Computed values

Q: What does r²SCAN+rVV10 give for cesium promethium zirconium sulfide (Cs$_{2}$Pm$_{2}$ZrS$_{6}$) in C2/m, #12?
A: The formation energy is -2.06 eV/atom.

Task: estimate the r²SCAN+U result for Li$_{3}$MnSbO$_{6}$ in C2, #5.
Answer: formation energy -2.03 eV/atom

Q: What does DFT-r2SCAN give for cobalt telluride (CoTe$_{2}$) in Pa-3, #205?
A: The formation energy is -0.14 eV/atom.
Measurements on CoTe2 (Pnnm) find a formation enthalpy of -19.5 kcal/mol, or -0.282 eV/atom (measured at 603-723 K, corrected to 298 K with estimated heat capacity change, emf cell).

Q: What does DFT-r2SCAN give for Ta$_{5}$Ga intermetallic in Cmmm, #65?
A: The formation energy is -0.09 eV/atom.

Q: What does DFT-r2SCAN give for Mn$_{4}$Co$_{3}$ intermetallic in R-3, #148?
A: The formation energy is -0.16 eV/atom.

Task: estimate the r²SCAN+U result for nickel gold fluoride (NiAuF$_{6}$) in C2/c, #15.
Answer: formation energy -1.51 eV/atom

Task: estimate the DFT-r2SCAN result for Mg$_{6}$ZnBi intermetallic in Amm2, #38.
Answer: formation energy -0.01 eV/atom

Task: estimate the DFT-r2SCAN result for Ir$_{7}$Cu intermetallic in Fm-3m, #225.
Answer: formation energy 0.08 eV/atom